compound	space group	case	functional	remark	result
intermetallic HfMnGa	I4mm, tetragonal	-	PET-OMat-S (machine-learned potential)	-	shear modulus (Hill average) 63.29 GPa; Young's modulus (Hill average) 168.2 GPa; elastic constant C11 236.6 GPa; elastic constant C12 121.3 GPa; elastic constant C13 134.7 GPa; elastic constant C33 220.7 GPa
calcium tantalum nitride Ca2TaN3	C2/c, monoclinic	-	hybrid DFT (HSE06)	-	calculated smallest direct gap 2.835 eV
Ba2IrO4	I4/mmm	-1.5% uniaxial strain along [110]	MACE-MPA-0 (machine-learned potential)	-	volume 15.9 Å³/atom
lead mercury sulfide PbHgS2	P3m1, trigonal	-	DFT (PBEsol)	-	volume 29.3 Å³/atom
intermetallic Hf3Mo2Pd	P4/mmm, tetragonal	at the lattice parameters of Nb3Mo2Pd	DFT (r2SCAN)	-	phonon-limited resistivity at 300 K 22.9 μΩ cm
SbGa3Se4Te2	Cm	-	GW (G0W0@HSE06)	-	calculated band gap 1.74 eV
rubidium tin indium chloride RbSnInCl6	P312, trigonal	-	hybrid DFT (HSE06)	-	shear modulus (Hill average) 3.51 GPa; Young's modulus (Hill average) 9.66 GPa; elastic constant C11 24.40 GPa; elastic constant C12 19.86 GPa; elastic constant C13 8.59 GPa; elastic constant C33 11.50 GPa
ordered Al0.5In0.5Pt	Cmcm, orthorhombic	-	DFT (r2SCAN)	-	electron-phonon coupling constant λ 0.260; electrons' mean free path at 300 K 16.42 nm
CaLa2Zn	P4/mmm	-	mBEEF	-	energy of formation -0.15 eV/atom
CdSc2S4	P-42m	-	N12	-	static permittivity 9.6
intermetallic Ti3IrAgIn3	P-6, hexagonal	-	r2SCAN+SOC	doubtful: the average over energy may be far from the value at the Fermi level itself, and can even change the other way	density of states within about 0.2 eV of the Fermi level 0.724 states/eV per atom
intermetallic AuGaSn	F-43m, cubic	-	DFT (PBEsol)	-	energy of formation -0.18 eV/atom